ωB97M-V//r²SCAN+rVV10 run on AlCl3 on am-HfO2 with a surface OH concentration of 6.7×10¹⁴ cm⁻², molecular adsorption, coverage 0.84 nm⁻² (remark: not checked against measurements; one small patch, and a learned potential made the glass; a bond of the surface opens) finished: adsorption energy (against half a free Al2Cl6 molecule) = -2.22 eV